Q: What does DFT-HSE06 give for tetragonal AgMoNi2 [I-4m2]?
A: The DOS within ~0.2 eV of E_F is 0.544 states/eV per atom, the average Fermi velocity is 4.059 10⁵ m/s, the Voigt–Reuss–Hill shear modulus is 51.10 GPa, the VRH-averaged elastic modulus E is 141.7 GPa, the single-crystal elastic constant C11 is 256.9 GPa and the single-crystal elastic constant C12 is 221.8 GPa.

Q: What does DFT-PBEsol give for monoclinic Au3BiTe4 [C2/m] (remark: without LO-TO splitting)?
A: The highest-frequency Γ mode without LO–TO splitting is 164 cm^-1.

Task: estimate the HLE17 result for Ba2YAu5S6 [C2/m].
Answer: computed smallest direct gap 1.612 eV

Task: estimate the DFT-PBEsol result for CaSnPbTe3 [Imm2].
Answer: volume 32.2 Å³ per atom

Q: What does SCAN give for Hf6ZrTiPd4 [I4mm]?
A: The DOS within ~0.4 eV of E_F is 0.644 states/eV per atom.

Q: What does rVV10 give for triclinic BiFS3Se2 [P1]?
A: The crystallographic density D_x is 4.581 g/cc, the ⟨d_NN⟩ is 2.214 Å, the cell length a is 4.363 Å, the b is 4.781 Å, the cell length c is 8.963 Å and the Bi-site bond distance averaged over the first neighbor shell is 2.232 Å.

Task: estimate the r2SCAN+D3(BJ)-ATM result for ScTi2TaO8 [I-4m2] (remark: doubtful: it includes the strain energy of another functional's geometry).
Answer: heat of formation -3.26 eV per atom

Q: What does SOGGA give for CdZn4S2Te3 [Cm]?
A: The harmonic average of the effective mass of holes over crystal directions is 0.211 mₑ.

Task: estimate the PET-MAD-S 1.6 (machine-learned potential) result for BaLiCuSi [R3m].
Answer: minimum optical phonon frequency ω_min at the Γ point (imaginary modes negative) 76.77 cm^-1

Task: estimate the PET-OMAD-S (machine-learned potential) result for MgZn2SeTe2 [P3m1].
Answer: heat of formation -0.59 eV per atom

Q: What does vdW-DF3-opt1 give for rhombohedral CdInO4Sc [R3m]?
A: The volume is 13.7 Å³ per atom.

Task: estimate the r2SCAN+SOC result for Ta2NbIr [P4/mmm].
Answer: volume 16.8 Å³ per atom

Task: estimate the DFT-PBEsol result for hexagonal BaO3Pd [P6322].
Answer: bulk modulus B 92 GPa

Task: estimate the mBEEF result for trigonal S5Sn3Te [P31m] (remark: doubtful: it includes the strain energy of another functional's geometry).
Answer: heat of formation -0.31 eV per atom

Task: estimate the rSCAN result for cubic MoNbW2 [Fm-3m].
Answer: volume 16.2 Å³ per atom

Q: What does DFT-PBEsol give for rhombohedral Cl6NaSr2Tl [R3]?
A: The harmonic average of the effective mass of holes over crystal directions is 7.489 mₑ.